According to mBEEF, YInS2 (space group P63/mmc) has an average electron effective mass of 0.48 m_0.
At the r²SCAN+SOC level, In2Ga2AlAs5 (space group R3m) (remark: doubtful: the gap is so narrow that the bands may be inverted) shows an average electron effective mass of 0.04 m_0.
According to r²SCAN+D3(BJ), BaB2GeO6 (space group R-3) has an average electron effective mass of 1.16 m_0.
According to DFT-LDA, GaAl4BP6 (space group Cm, no. 8) has an average electron effective mass of 0.36 m_0.
At the DFT (PBEsol) level, CdBe4S2Se3 (space group Imm2, no. 44) shows an average electron effective mass of 0.44 m_0.
According to hybrid DFT (HSE06), InAl3Sb3As (space group R3m) has an average electron effective mass of 0.10 m_0.
At the revTPSS level, KRhO2 (space group R3m, no. 160) shows an average electron effective mass of 1.21 m_0.
At the BEEF-vdW level, SnGeSeTe (space group R3m) shows an average electron effective mass of 0.23 m_0.
At the DFT-LDA level, Ac4N2O2BrCl (space group C222) (remark: doubtful) shows an average electron effective mass of 0.35 m_0.
According to r²SCAN+SOC, BeZnSn2P2As2 (space group P1, no. 1) (remark: doubtful) has an average electron effective mass of 0.24 m_0.
At the OFR2 level, Zr2TeSe6 (space group C2/m, no. 12) shows an average electron effective mass of 0.49 m_0.
At the r²SCAN+D4 level, CdAl4P4Se (space group R3m, no. 160) shows an average electron effective mass of 0.35 m_0.